Calculated properties

When a (0001)-oriented film of Ta-Ru compound TaRu3 (thickness t ≈ 9 Å) is calculated with PBEsol, the density of states N(E) averaged over approximately EF ± 0.2 eV is 0.899 states/eV per atom. When InZnPSe (R3m, no. 160) is calculated with HSE06, the volume is 24.6 Å^3/atom. When Pd6InSb (palladium indium antimonide) (P-6m2, no. 187) is calculated with MACE-MPA-0 (machine-learned potential), the heat of formation is -0.42 eV atom⁻¹. We ran r²SCAN+D3(BJ) on the (110) surface of HfZr2CN2 (I4/mmm) (9.1 Å film) and found that its density of states N(E) averaged over approximately EF ± 0.2 eV is 0.204 states/eV per atom. We ran HSE06 on a P dopant on an As site in CaMn2As2 (calcium manganese arsenide) (P-3m1, no. 164) (1-in-12 replacement) and found that its calculated max. energy gap near EF is 1.087 eV, its calculated E_LUMO − E_HOMO is 1.087 eV, its total magnetization of the cell is 0.000 μ_B and its maximum spin magnetic moment on a single atom is 4.443 μ_B. We ran TM on ZrNbRh6 (P63/mmc) and found that its density of states N(E) averaged over approximately EF ± 0.4 eV is 0.816 states/eV per atom. When the (101) surface of Ti-Cu-Al compound Ti5CuAl4 (P4/mmm, no. 123) (11.1 Å thick film) is calculated with HSE06, the density of states N(E) averaged over approximately EF ± 0.2 eV is 0.544 states/eV per atom. We ran PBEsol on the neutral Ga vacancy (site 1 of 3) in GaBAs2 (P3m1, no. 156) (48 atoms per supercell, pure elements as reference) (remark: doubtful) and found that its formation energy E_f is 1.11 eV. We ran PET-OMAD-S (machine-learned potential) on the Pd-Ag-Au-Zn compound Pd4AgAu3Zn2 (Amm2, no. 38) and found that its transverse acoustic velocity vT in polycrystalline form is 1.837 km/s and its Debye temperature from elastic constants is 249.4 K. We ran HSE06 on the Ni-Cu compound Ni3Cu7 (C2/m, no. 12) and found that its calculated energy band gap is 0.00 eV. We ran LDA on Cu4In2SnSb (copper indium tin antimonide) (Pm, no. 6) (remark: doubtful: it includes the strain energy of another functional's geometry) and found that its formation energy referenced to the Pmc21 phases of Cu2InSn and Cu2InSb is 1.512 meV per atom. We ran r²SCAN on the (11-20) surface of BiGaO3 (bismuth gallium oxide) (R-3, no. 148) (5.2 Å thick film) and found that its specific surface energy is 0.46 J m-2. We ran LDA on a C dopant on a N site (site 3 of 4) in Ga3N2P (Cm, no. 8) (1-in-12 replacement) and found that its calculated E_LUMO − E_HOMO is 0.000 eV. When a Ge dopant on a Si site (next to 2 Pd, 4 Pt and 2 Si) in PtPdSi2 (platinum palladium silicide) (Pmc2_1, no. 26) (12.5% Ge doping) is calculated with BLYP, the density of states N(E) averaged over approximately EF ± 0.4 eV is 0.264 states/eV per atom. We ran MACE-MPA-0 (machine-learned potential) on the Ta-Ti-W-Mo compound Ta2Ti3WMo10 (Pmmm, no. 47) and found that its volume is 16.1 Å^3/atom. We ran r²SCAN+SOC on a Te dopant on a P site (next to 4 Ga) in ordered In0.25Ga0.75P (Amm2, no. 38) (1-in-16 replacement) (remark: doubtful: it includes the strain energy of another functional's geometry) and found that its energy of substitution is 1.31 eV. We ran PBEsol on a neutral La antisite on the Ga site (4-fold site) in La2Au4Ga3Si (lanthanum gold gallium silicide) (P-4m2, no. 115) (30 atoms per supercell, pure elements as reference) and found that its formation energy E_f is 1.17 eV. When a Bi dopant on a S site (next to 3 Ti) in a sheet of ZrTi2Sn2S10 (zirconium titanium tin sulfide) (1-in-30 replacement) is calculated with PBEsol, the calculated max. energy gap near EF is 0.287 eV and the calculated E_LUMO − E_HOMO is 0.000 eV. We ran r²SCAN+SOC on a (110)-oriented La5CS4 surface (I4/m, no. 87) (6.4 Å thick film) (remark: doubtful: it includes the strain energy of another functional's geometry) and found that its specific surface energy is 0.87 J m-2. When a Pb dopant on a Ga site in CrGaF4 (chromium gallium fluoride) (C2/c, no. 15) (1-in-6 replacement) is calculated with LDA, the total magnetization of the cell is 19 μ_B and the maximum spin magnetic moment on a single atom is 3.163 μ_B. When a 2D slab of ordered In0.5Al0.125Ga0.375S0.75Se0.25 is calculated with LDA (remark: doubtful: it includes the strain energy of another functional's geometry), the heat of formation is -0.61 eV atom⁻¹. We ran SG4 on the (101) surface of TaRu5Si4 (tantalum ruthenium silicide) (P4/mmm, no. 123) (5.7 Å thick film) and found that its density of states N(E) averaged over approximately EF ± 0.2 eV is 0.849 states/eV per atom. We ran PBEsol on a neutral Al vacancy (site 2 of 2) in TaPt12Al3 (P4/mmm) (32-atom cell) and found that its density of states N(E) averaged over approximately EF ± 0.4 eV is 0.551 states/eV per atom. When a sheet of Bi4Sb2SeTe8 is calculated with HSE06, the calculated max. energy gap near EF is 1.135 eV and the calculated E_LUMO − E_HOMO is 1.135 eV.